Calculated properties

With r2SCAN+U, we obtain for Co(VO)2(PO4)2 (010) [P21/c, #14] (O termination above V and, on the other side, P termination above CoO4) a mean surface energy of 1.28 J/m² and a mean tensile surface stress averaged over directions of 0.8 N/m.
With r2SCAN+rVV10, we obtain for a self-trapped hole (STH) in C15H10CdO6 [P2/c, #13] a trapping energy of 0.13 eV, a level above valence band of 0.43 eV, a distortion energy of 0.30 eV and a hopping barrier of 0.04 eV.
Calculations on the (110) surface of Ga7AlO12 [P-1] (ending in Ga3AlO8 over 4 Ga) with r²SCAN yield an empty surface states below conduction bottom of 0.11 eV and a tensile surface stress averaged over directions of 2.8 N/m.
Calculations on defect chalcopyrite HgAl2S4 (100) (half a layer of S termination above half a layer of S and HgAl2) with r²SCAN yield a filled surface states above valence top of 0.80 eV and a tensile surface stress averaged over directions of -0.2 N/m.
With r2SCAN with HSE06 band edges, we obtain for the point defect Ti_Ta in Aurivillius-phase SrBi2Ta2O9 [Cmc21, #36] (defect formation energy minimized over growth conditions) (remark: further charges may be stable) a formation energy with Fermi level in mid gap of 0.32 eV.
With r2SCAN+rVV10 with HSE06 band edges, we obtain for the point defect Sn_Sb in BaSb2Se4 [P21/c, #14] (crystallographic site 4e, x/a = 0.4, y/b = 0.03, z/c = 0.59) (remark: further charges may be stable) a transition level above valence band (+1/-1) of 0.51 eV and a transition level below conduction band (+1/-1) of 1.14 eV.
With r²SCAN, we obtain for N on O's site next to Si on La's site in hexagonal La2O3 [P-3m1] (remark: N_O–Si_La(+6) may not be converged; N_O–Si_La(+5) may not be converged) a transition level above valence band (+6/+5) of 0.35 eV.
Calculations on Ba4In2Te2S5 (100) [P4/mbm, #127] (Te termination above BaS2) with r2SCAN+rVV10 yield an outer atoms move out from slab middle (Te) of -0.02 Å.
With HSE06, we obtain for LaMn4O(BO3)3 (010) [Cm, #8] (O termination above B, from the bulk band edges) an ionization energy of 7.36 eV.
Calculations on a random alloy of LaY0.25Pd0.75O3 [Pnma] with r²SCAN yield a mixing energy of 17.4 meV/atom, an interaction parameter of 0.463 eV per shared site, a net spin moment of 0.05 μB/atom, a density of 7.05 g/cm³ and a volume above Vegard's law of 0.5 %.
Calculations on Ag3SeF8 (001) [C222, #21] (half a layer of AgF2 termination above Ag) with r²SCAN yield a work function of 6.71 eV.
With RPA+ on HSE06's orbitals, we obtain for Sb interstitial migration in CdTe (+1 charge state) (remark: The search reached its limit of time before it had tried every likely hop, so a lower path is likelier than usual; this method missed its lab check) a migration barrier (in all three dimensions) of 0.59 eV.
Calculations on a self-trapped hole in MgZn2S3 [Imm2] with r²SCAN (remark: no self-trapped carrier was found) yield a trapping energy of 0.00 eV.
Calculations on Sm on Na's site in Na2CuH3 [Cmce] (site 8f at 0 0.05 0.15, in equilibrium with the phases into which the crystal would decompose) with r2SCAN with HSE06 band edges yield a formation energy with Fermi level at valence band top (charge +2) of -1.45 eV, a formation energy with Fermi level at valence band top (charge +1) of 0.34 eV, a formation energy with Fermi level at valence band top (charge 0) of 2.92 eV, a formation energy with Fermi level at valence band top (charge -1) of 6.09 eV and a formation energy with Fermi level at valence band top (charge -2) of 9.73 eV.
With HSE06, we obtain for B on C's site in SiC [P3m1] (site 1b at 1/3 2/3 0.35) a transition level above valence band (+1/0) of 0.02 eV, a transition level below conduction band (+1/0) of 2.62 eV, a transition level above valence band (0/-1) of 0.72 eV and a transition level below conduction band (0/-1) of 1.92 eV. In experiments on SiC (4H, P63mc), the defect level above the valence band is 647 meV (for B, acceptor, cubic site, photoluminescence). In experiments on SiC (6H, P63mc), the defect level above the valence band is 0.73 eV (for B, acceptor, optical ionisation energy).
With r²SCAN, we obtain for LiReO4 (01-1) [P-1, #2] (O termination above 2 O, from the bulk band edges) an ionization energy of 8.22 eV.
With r2SCAN with HSE06 band edges, we obtain for the point defect V_F in sellaite (MgF2) (defect formation energy minimized over growth conditions) a formation energy with Fermi level at valence band top (charge +1) of -5.42 eV, a formation energy with Fermi level at valence band top (charge 0) of 1.54 eV and a formation energy with Fermi level at valence band top (charge -1) of 9.83 eV.
Calculations on BaPt4Si4 (310) [I4/m, #87] (Si termination above Pt) with r²SCAN yield a surface energy of 1.10 J/m2.
Calculations on the neutral point defect V_Ru in Ca4Ru6O19 [I23, #197] (Ru-rich) with r²SCAN yield a defect formation energy of 6.53 eV.
With HSE06, we obtain for the point defect V_Ga in tetragonal double perovskite Sr2GaSbO6 a transition level above valence band (+3/+1) of 0.72 eV, a transition level below conduction band (+3/+1) of 2.51 eV, a transition level above valence band (+1/0) of 1.11 eV and a transition level below conduction band (+1/0) of 2.12 eV.
With r²SCAN, we obtain for TmMoO4F [C2/m] (remark: 4f levels left out) a calculated least direct gap of 4.20 eV.
Calculations on Sb2Se2S (0001) [R-3m, #166] (Se termination above Sb) with r2SCAN+rVV10 yield a surface energy of 0.16 J/m2.
With r2SCAN+rVV10 with HSE06 band edges, we obtain for O on Sb's site in Ga4AlSb5 [R3m] (site 3a at 0 0 0.85) an emission width at 300 K (electron capture at charge +1) of 0.22 eV.
With r²SCAN, we obtain for Ce2O2Te (101) [I4/mmm, #139] (half a layer of Te termination above O, from the bulk band edges) an electron affinity of 3.44 eV.